Relaxed structures from a DFT study of S on Zn's site at the perfect screw dislocation in ZnS (F-43m)

They can include metastable forms and reference structures, such as a clean host or a free molecule. Learned potentials proposed many of the starting structures, and made any amorphous part.

The defect in the dipole's cell (S289Zn287, charge -2), relaxed in r2SCAN:
576
Lattice="20.1315 -18.6379 1.9058 19.5898 18.6379 -1.9058 0 0 15.2456" pbc="T T T"
Zn 27.193 9.739 -0.759
S 11.808 8.803 -0.702
S 16.182 5.76 -0.551
S 22.779 5.864 -0.573
S 24.982 8.989 -0.608
Zn 18.367 6.576 -0.51
S 18.381 8.905 -0.45
Zn 13.978 9.633 -0.513
Zn 20.563 9.714 -0.476
Zn 22.748 12.846 -0.402
S 14.013 11.942 -0.329
S 20.567 12.044 -0.321
Zn 16.16 12.767 -0.265
S 22.703 15.175 -0.169
S 16.117 15.093 0.027
Zn 18.278 15.907 -0.031
S 1.895 -0.369 0.177
Zn 4.07 0.444 0.216
Zn 37.176 0.352 0.271
Zn 11.908 -2.758 0.368
S 34.996 -0.451 0.369
S 8.468 -0.353 0.398
S 4.048 2.766 0.434
Zn 30.562 0.306 0.593
Zn 32.725 3.429 0.611
Zn 6.238 3.565 0.604
S 6.249 5.887 0.648
S 30.521 2.656 0.766
S 32.718 5.774 0.764
Zn 8.461 6.656 0.877
Zn 28.313 6.584 0.961
Zn 9.794 -5.768 1.12
S 28.283 -0.282 1.075
Zn 10.635 0.342 1.142
S 10.664 2.662 1.061
Zn 26.067 3.559 1.121
S 28.298 8.93 1.111
S 12.891 5.715 1.206
S 26.086 5.886 1.17
Zn 10.717 9.692 1.169
S 7.594 -6.56 1.312
S 23.87 2.78 1.35
Zn 12.883 3.397 1.286
Zn 15.076 6.532 1.349
Zn 21.666 6.624 1.34
Zn 23.867 9.753 1.317
S 9.799 -3.436 1.353
Zn 28.124 -2.498 1.434
S 17.283 2.67 1.43
Zn 19.47 3.486 1.438
S 19.478 5.817 1.397
S 15.094 8.852 1.396
S 21.676 8.956 1.418
S 15.114 -0.483 1.535
Zn 23.82 0.452 1.508
Zn 17.268 9.673 1.464
S 23.865 12.084 1.48
Zn 5.293 -2.655 1.644
S 21.657 -0.374 1.623
Zn 17.295 0.342 1.596
S 17.284 11.999 1.626
Zn 19.452 12.812 1.606
S 19.412 15.139 1.842
Zn 21.583 15.95 1.769
S 26.074 -3.431 1.851
Zn 21.75 -2.698 1.918
S 19.581 -3.523 1.971
Zn 31.757 -2.887 2.048
Zn 15.234 -2.786 2.025
S 38.319 -0.404 2.146
S 5.178 -0.349 2.101
Zn 0.776 0.405 2.102
Zn 19.695 -5.846 2.231
S 29.689 -3.837 2.182
Zn 19.76 -15.149 2.314
S 17.505 -6.652 2.309
S 24.148 -6.545 2.281
Zn 26.391 -5.749 2.333
S 13.065 -3.577 2.277
Zn 33.844 0.299 2.308
Zn 7.346 0.462 2.307
S 17.57 -15.951 2.364
S 19.764 -12.817 2.412
Zn 21.962 -12.011 2.42
S 21.966 -9.682 2.391
Zn 17.53 -8.98 2.42
Zn 15.331 -12.098 2.515
Zn 24.176 -8.872 2.453
Zn 13.101 -5.89 2.528
S 31.654 -0.508 2.462
S 33.837 2.653 2.495
S 7.345 2.775 2.52
S 15.331 -9.764 2.559
S 28.613 -9.663 2.668
Zn 29.427 3.462 2.711
Zn 31.615 6.569 2.695
Zn 10.908 -8.934 2.847
S 9.561 5.811 2.822
Zn 9.551 3.488 2.916
S 29.41 5.807 2.853
S 10.9 -6.596 2.977
Zn 27.15 0.465 3.023
S 27.193 2.784 2.995
Zn 27.194 9.736 3.045
S 30.91 -6.694 3.107
Zn 11.784 6.518 3.085
Zn 24.975 6.656 3.09
S 11.808 8.82 3.088
S 11.796 -0.539 3.193
S 13.982 2.612 3.218
S 22.778 5.871 3.238
S 24.983 8.986 3.198
Zn 6.475 -5.782 3.251
Zn 16.17 3.432 3.322
Zn 22.763 3.541 3.256
S 16.182 5.76 3.265
Zn 18.366 6.58 3.303
Zn 13.979 9.635 3.299
Zn 20.561 9.719 3.337
Zn 8.584 -2.618 3.414
S 24.978 -0.315 3.386
Zn 13.976 0.28 3.399
S 20.576 2.731 3.352
S 18.379 8.908 3.366
Zn 22.744 12.852 3.411
Zn 32.999 -5.936 3.518
S 6.418 -3.446 3.501
S 18.4 -0.423 3.531
Zn 20.575 0.401 3.517
S 14.029 11.948 3.489
S 20.563 12.048 3.497
Zn 16.178 12.773 3.552
S 22.698 15.179 3.647
Zn 25.004 -2.636 3.732
S 22.852 -3.474 3.837
S 16.135 15.098 3.826
Zn 18.296 15.91 3.776
S 16.335 -3.563 3.949
S 32.974 -3.593 3.899
Zn 35.115 -2.776 3.865
Zn 18.505 -2.742 3.864
S 1.902 -0.367 3.98
Zn 4.076 0.444 4.023
S 20.817 -6.601 4.149
Zn 37.188 0.36 4.076
S 20.882 -15.906 4.206
Zn 23.071 -15.098 4.248
Zn 16.403 -5.884 4.211
Zn 23.021 -5.801 4.156
Zn 11.906 -2.757 4.179
S 8.467 -0.351 4.209
S 35.007 -0.439 4.172
S 4.049 2.766 4.243
Zn 16.443 -15.196 4.288
S 23.075 -12.771 4.33
Zn 18.646 -12.064 4.322
S 18.648 -9.732 4.323
Zn 20.848 -8.929 4.287
S 27.504 -6.52 4.318
S 16.448 -12.858 4.406
Zn 25.276 -11.967 4.444
S 25.285 -9.642 4.384
S 14.212 -6.665 4.423
Zn 30.586 0.313 4.429
Zn 32.733 3.441 4.431
Zn 6.238 3.56 4.415
Zn 14.223 -8.993 4.478
Zn 27.508 -8.845 4.529
S 6.244 5.88 4.462
S 30.529 2.669 4.588
S 32.724 5.785 4.578
S 12.015 -9.729 4.724
Zn 8.458 6.632 4.694
Zn 28.306 6.609 4.787
Zn 9.794 -5.768 4.929
Zn 29.769 -5.833 4.858
S 28.313 -0.292 4.884
S 10.663 2.666 4.869
Zn 26.075 3.557 4.915
S 28.297 8.948 4.925
Zn 10.633 0.346 4.951
S 12.887 5.724 5.012
S 26.087 5.887 4.97
Zn 10.704 9.623 4.968
S 7.594 -6.562 5.12
S 23.88 2.779 5.149
Zn 12.88 3.404 5.096
Zn 23.867 9.76 5.12
S 9.798 -3.436 5.163
S 17.281 2.673 5.243
S 19.477 5.821 5.208
Zn 15.074 6.536 5.162
Zn 21.664 6.63 5.151
S 15.09 8.857 5.212
S 21.678 8.96 5.228
Zn 28.153 -2.509 5.308
S 15.11 -0.482 5.347
Zn 23.879 0.45 5.295
Zn 19.465 3.492 5.25
Zn 17.265 9.677 5.28
S 23.866 12.089 5.289
S 21.702 -0.368 5.42
Zn 17.288 0.345 5.412
Zn 19.447 12.816 5.426
Zn 5.29 -2.655 5.458
S 17.277 12.003 5.452
Zn 21.572 15.95 5.588
S 26.103 -3.433 5.668
Zn 21.793 -2.692 5.739
S 19.397 15.142 5.667
S 19.615 -3.512 5.781
Zn 15.234 -2.783 5.838
Zn 31.823 -2.837 5.831
S 29.774 -3.807 5.933
S 38.343 -0.4 5.941
S 5.175 -0.349 5.914
Zn 0.796 0.41 5.907
Zn 19.71 -5.837 6.042
Zn 19.766 -15.144 6.124
S 17.517 -6.643 6.119
S 24.141 -6.545 6.096
S 13.065 -3.573 6.089
Zn 33.867 0.315 6.119
Zn 7.343 0.46 6.119
S 17.576 -15.944 6.173
S 19.766 -12.813 6.222
Zn 21.963 -12.008 6.231
S 21.965 -9.679 6.203
Zn 17.538 -8.972 6.231
Zn 26.369 -5.768 6.161
Zn 15.338 -12.09 6.328
Zn 24.173 -8.875 6.269
Zn 13.102 -5.886 6.339
S 31.681 -0.488 6.279
S 33.853 2.665 6.307
S 7.345 2.772 6.333
S 15.338 -9.756 6.37
S 28.598 -9.685 6.492
Zn 29.429 3.481 6.535
Zn 31.62 6.579 6.511
S 9.56 5.804 6.638
Zn 10.91 -8.925 6.66
Zn 9.551 3.481 6.73
S 29.413 5.824 6.667
S 10.9 -6.589 6.788
Zn 27.167 0.483 6.838
S 27.192 2.808 6.791
S 30.864 -6.732 6.919
Zn 11.781 6.518 6.896
Zn 24.968 6.677 6.882
S 11.796 8.825 6.901
Zn 27.195 9.745 6.862
S 11.793 -0.536 7.004
S 13.981 2.614 7.027
S 22.779 5.871 7.042
S 24.982 9.002 7.002
Zn 6.477 -5.782 7.06
Zn 16.169 3.434 7.135
Zn 22.764 3.538 7.057
S 16.183 5.762 7.075
Zn 18.367 6.58 7.117
Zn 13.972 9.643 7.112
Zn 8.583 -2.618 7.226
S 24.998 -0.318 7.188
Zn 13.973 0.282 7.21
S 20.577 2.731 7.155
S 18.382 8.908 7.177
Zn 20.564 9.718 7.15
Zn 22.747 12.849 7.224
Zn 32.999 -5.917 7.291
S 6.418 -3.446 7.312
S 18.41 -0.42 7.333
Zn 20.59 0.401 7.309
S 13.983 11.958 7.295
S 20.565 12.047 7.309
Zn 16.143 12.776 7.368
S 22.698 15.176 7.459
Zn 25.085 -2.633 7.607
Zn 18.263 15.908 7.604
S 33.008 -3.6 7.681
S 22.903 -3.46 7.655
Zn 35.149 -2.78 7.67
Zn 18.515 -2.738 7.667
S 16.096 15.1 7.673
S 16.342 -3.558 7.755
S 1.895 -0.367 7.799
Zn 4.071 0.442 7.838
S 35.071 -0.441 7.947
Zn 37.237 0.369 7.873
S 20.889 -15.901 8.015
S 20.824 -6.592 7.96
Zn 16.406 -5.878 8.019
Zn 23.028 -5.786 7.98
Zn 11.906 -2.755 7.99
S 8.465 -0.352 8.021
Zn 16.458 -15.187 8.101
Zn 23.076 -15.095 8.058
S 23.075 -12.769 8.141
Zn 18.653 -12.056 8.135
S 18.653 -9.724 8.134
Zn 20.853 -8.921 8.102
S 27.48 -6.523 8.142
S 4.046 2.763 8.056
S 16.456 -12.85 8.218
S 25.279 -9.643 8.199
S 14.216 -6.659 8.232
Zn 32.748 3.452 8.244
Zn 6.236 3.555 8.228
Zn 25.276 -11.968 8.258
Zn 14.228 -8.986 8.289
Zn 30.558 0.342 8.251
S 6.241 5.875 8.273
Zn 27.499 -8.85 8.356
S 30.546 2.696 8.399
S 32.732 5.796 8.389
S 12.019 -9.72 8.536
Zn 8.455 6.626 8.51
Zn 28.313 6.614 8.608
Zn 9.796 -5.764 8.742
Zn 29.708 -5.814 8.684
S 28.294 -0.185 8.719
S 10.663 2.663 8.683
Zn 26.049 3.621 8.682
S 28.3 8.955 8.739
Zn 10.632 0.343 8.764
S 12.888 5.72 8.818
S 26.078 5.938 8.766
Zn 10.689 9.627 8.793
S 7.596 -6.554 8.933
S 23.879 2.78 8.948
Zn 12.88 3.401 8.907
Zn 23.872 9.752 8.938
S 9.798 -3.433 8.975
S 19.481 5.818 9.019
Zn 15.073 6.537 8.972
Zn 21.671 6.625 8.963
S 15.088 8.858 9.017
S 21.681 8.955 9.039
Zn 23.871 0.443 9.091
S 17.284 2.673 9.052
Zn 19.472 3.488 9.06
Zn 17.264 9.676 9.089
S 23.869 12.083 9.102
S 15.113 -0.479 9.155
S 21.692 -0.367 9.219
Zn 17.294 0.345 9.217
Zn 19.442 12.812 9.234
Zn 5.289 -2.657 9.269
S 17.27 12.001 9.252
Zn 21.571 15.947 9.398
S 26.154 -3.396 9.546
Zn 21.801 -2.692 9.542
S 19.396 15.138 9.476
S 29.808 -3.772 9.645
S 19.617 -3.509 9.584
Zn 31.86 -2.854 9.618
Zn 15.235 -2.781 9.644
S 5.173 -0.351 9.727
Zn 0.78 0.404 9.729
Zn 19.704 -5.833 9.849
Zn 28.173 -2.272 9.755
S 38.324 -0.401 9.774
Zn 19.779 -15.137 9.934
S 17.514 -6.641 9.927
S 24.146 -6.531 9.91
S 13.066 -3.571 9.898
S 31.842 -0.502 9.949
Zn 33.98 0.341 9.883
Zn 7.341 0.458 9.932
S 17.593 -15.937 9.982
S 19.772 -12.807 10.033
Zn 21.968 -12.002 10.044
S 21.967 -9.673 10.016
Zn 17.541 -8.969 10.043
Zn 26.379 -5.722 10.002
Zn 15.345 -12.083 10.14
Zn 24.174 -8.859 10.086
S 33.88 2.677 10.111
S 7.342 2.769 10.146
S 15.341 -9.75 10.181
Zn 13.106 -5.883 10.15
S 28.59 -9.693 10.308
Zn 31.625 6.58 10.324
Zn 29.45 3.468 10.365
Zn 10.914 -8.92 10.474
Zn 9.549 3.476 10.543
S 9.559 5.798 10.45
S 29.424 5.823 10.483
S 10.903 -6.584 10.6
Zn 27.039 0.685 10.558
S 27.159 2.974 10.582
S 30.831 -6.726 10.706
Zn 11.782 6.507 10.703
Zn 24.978 6.658 10.716
S 11.799 8.809 10.703
Zn 27.195 9.742 10.676
S 11.795 -0.537 10.816
S 13.982 2.615 10.839
S 24.985 8.99 10.822
Zn 6.478 -5.782 10.874
Zn 16.171 3.432 10.945
Zn 22.776 3.533 10.867
S 16.182 5.761 10.885
S 22.783 5.866 10.857
Zn 18.368 6.577 10.927
Zn 13.968 9.644 10.918
Zn 8.584 -2.618 11.038
S 24.974 -0.327 10.982
Zn 13.976 0.282 11.021
S 20.584 2.728 10.966
S 18.381 8.905 10.985
Zn 20.564 9.714 10.96
Zn 22.747 12.846 11.034
Zn 32.96 -5.897 11.117
S 6.418 -3.446 11.123
S 18.407 -0.422 11.142
Zn 20.588 0.396 11.115
S 13.986 11.955 11.093
S 20.565 12.043 11.116
Zn 16.142 12.769 11.172
S 22.699 15.174 11.268
Zn 18.264 15.905 11.41
S 22.878 -3.456 11.465
Zn 35.063 -2.782 11.521
Zn 18.509 -2.741 11.468
Zn 25.096 -2.681 11.49
S 16.098 15.094 11.472
S 16.337 -3.561 11.563
S 32.911 -3.59 11.569
S 1.892 -0.37 11.614
Zn 4.068 0.44 11.651
Zn 37.191 0.354 11.711
S 20.885 -15.906 11.831
S 20.806 -6.596 11.768
Zn 16.406 -5.88 11.831
Zn 23.003 -5.777 11.781
Zn 11.907 -2.756 11.801
S 8.467 -0.352 11.833
S 35.012 -0.441 11.806
Zn 16.476 -15.176 11.91
Zn 23.072 -15.1 11.871
Zn 18.657 -12.054 11.947
S 18.651 -9.725 11.947
Zn 20.851 -8.922 11.915
S 28.904 -1.524 11.896
Zn 30.694 0.072 11.908
S 4.044 2.761 11.869
S 16.461 -12.843 12.029
S 23.071 -12.774 11.953
S 25.274 -9.65 12.009
S 14.215 -6.66 12.044
S 27.468 -6.525 11.95
Zn 32.716 3.417 12.042
Zn 6.233 3.554 12.04
Zn 25.272 -11.971 12.069
Zn 14.23 -8.987 12.102
S 6.237 5.873 12.085
Zn 27.488 -8.836 12.165
S 30.563 2.558 12.169
S 32.724 5.768 12.198
S 12.021 -9.719 12.349
Zn 8.45 6.623 12.32
Zn 28.312 6.604 12.419
Zn 29.727 -5.789 12.501
S 10.663 2.662 12.496
Zn 9.796 -5.766 12.555
Zn 10.634 0.342 12.577
S 28.087 0.273 12.576
Zn 26.063 3.581 12.574
S 12.885 5.722 12.634
S 26.082 5.909 12.611
S 28.298 8.945 12.553
Zn 10.701 9.571 12.62
S 7.596 -6.557 12.746
Zn 12.881 3.402 12.719
S 9.799 -3.434 12.786
S 23.874 2.778 12.771
S 19.481 5.815 12.83
Zn 15.072 6.536 12.781
Zn 21.672 6.62 12.774
S 15.088 8.856 12.823
Zn 23.871 9.749 12.75
Zn 23.869 0.443 12.88
S 17.286 2.67 12.863
Zn 19.475 3.484 12.87
S 21.68 8.952 12.85
Zn 17.264 9.674 12.897
S 23.868 12.081 12.913
S 15.114 -0.482 12.967
S 21.682 -0.371 13.03
Zn 17.296 0.341 13.028
Zn 19.446 12.811 13.04
Zn 5.29 -2.657 13.08
S 17.276 11.999 13.056
Zn 21.575 15.948 13.206
Zn 21.763 -2.701 13.334
S 19.401 15.137 13.281
S 19.587 -3.52 13.394
S 26.215 -3.36 13.363
Zn 15.234 -2.785 13.455
S 5.174 -0.351 13.538
Zn 0.776 0.404 13.541
Zn 31.647 -2.978 13.555
S 38.32 -0.406 13.589
Zn 19.768 -15.147 13.75
S 17.507 -6.65 13.742
S 24.098 -6.553 13.704
Zn 19.7 -5.843 13.664
Zn 26.283 -5.633 13.731
S 29.584 -3.892 13.732
S 13.065 -3.575 13.71
Zn 33.83 0.289 13.749
Zn 7.342 0.458 13.743
S 17.581 -15.948 13.801
S 19.766 -12.817 13.847
S 21.96 -9.686 13.828
Zn 21.962 -12.011 13.856
Zn 17.533 -8.978 13.855
Zn 24.168 -8.869 13.895
S 31.66 -0.548 13.913
S 33.839 2.645 13.928
Zn 15.335 -12.098 13.952
S 15.334 -9.763 13.994
Zn 13.103 -5.888 13.962
S 7.343 2.771 13.957
S 28.593 -9.701 14.11
Zn 29.425 3.382 14.096
Zn 31.604 6.551 14.125
Zn 10.91 -8.927 14.286
S 9.561 5.801 14.262
S 29.41 5.758 14.276
S 10.901 -6.59 14.413
Zn 9.549 3.48 14.355
S 30.884 -6.811 14.516
S 27.161 2.783 14.45
Zn 11.785 6.505 14.529
Zn 24.973 6.659 14.535
S 11.797 -0.538 14.628
Zn 26.959 0.416 14.568
S 13.983 2.612 14.65
Zn 6.477 -5.784 14.686
Zn 22.77 3.529 14.687
Zn 8.586 -2.619 14.848
Zn 13.978 0.28 14.832
S 20.58 2.725 14.782
Zn 16.172 3.431 14.755
Zn 32.966 -5.949 14.948
S 6.42 -3.447 14.934
S 24.838 -0.357 14.85
Zn 20.589 0.394 14.928
S 18.406 -0.425 14.957
Zn 24.965 -2.716 15.104
S 22.799 -3.495 15.279
Zn 35.087 -2.79 15.315
Zn 18.502 -2.745 15.286
S 16.331 -3.566 15.378
S 32.949 -3.625 15.372
S 20.884 -15.906 15.644
S 20.799 -6.613 15.588
Zn 16.4 -5.887 15.644
Zn 23.003 -5.81 15.592
Zn 29.516 -5.275 15.62
Zn 16.441 -15.202 15.722
Zn 23.072 -15.096 15.684
Zn 20.841 -8.938 15.724
S 27.432 -6.475 15.671
S 16.447 -12.864 15.842
S 23.078 -12.768 15.765
Zn 18.644 -12.069 15.758
S 18.642 -9.739 15.759
S 25.298 -9.628 15.817
Zn 25.279 -11.953 15.88
Zn 14.219 -8.999 15.912
S 14.209 -6.671 15.856
Zn 27.528 -8.795 15.956
S 12.011 -9.742 16.157
